We ran DFT (r2SCAN) on triclinic C9H18N4O2 (space group P-1) and found that its non-SOC r2SCAN band gap is 4.40 eV. When orthorhombic P1 Pd1 Pt2 (space group Cmcm) is calculated with DFT (r2SCAN), the Pd–P nearest-neighbor distance is 2.28 Å and the Pt–P nearest-neighbor distance is 2.32 Å. We ran hybrid DFT (HSE06) on orthorhombic Cd1 H4 N12 P6 (space group Cmce) and found that its computed smallest direct gap is 5.64 eV and its bandgap calculated with spin–orbit coupling (SOC) is 5.64 eV. We ran DFT (r2SCAN) on tetragonal C1 Ca1 In1 La2 (space group P4/mmm) and found that its Ca 3d contribution to N(E_F) in states per eV per Ca atom is 0.37, its La 5d contribution to N(E_F) in states per eV per La atom is 0.85, its La 4f contribution to N(E_F) in states per eV per La atom is 0.11, its In 5s contribution to N(E_F) in states per eV per In atom is 0.023, its In 5p contribution to N(E_F) in states per eV per In atom is 1.69 and its C 2p contribution to N(E_F) in states per eV per C atom is 0.82. When Ba3Sc2Ge4O14 (space group C2) is calculated with DFT (r2SCAN), the number of electrons in occupied 5p states per Ba atom is 5.9, the DOS-weighted average of E − E_VBM over occupied Ba 5p states is -10.44 eV, the number of electrons in occupied 3d states per Sc atom is 1.2, the DOS-weighted average of E − E_VBM over occupied Sc 3d states is -2.11 eV, the number of electrons in occupied 4s states per Ge atom is 0.5 and the DOS-weighted average of E − E_VBM over occupied Ge 4s states is -7.45 eV. When tetragonal Al8 Y1 (space group I4/mmm) is calculated with DFT (r2SCAN), the number of electrons in occupied 4d states per Y atom is 2.6, the occupied Y 4d band center relative to the Fermi level is -2.55 eV, the number of electrons in occupied 3p states per Al atom is 2.0 and the occupied Al 3p band center relative to the Fermi level is -4.14 eV. When orthorhombic gallium vanadate (GaVO4) (space group Pnc2) is calculated with DFT (r2SCAN), the C44 is 23.0 GPa, the C55 is 87.5 GPa and the C66 is 125 GPa. We ran DFT (r2SCAN) on Na4B2O5 (space group C2/c) and found that its bulk modulus B is 58 GPa.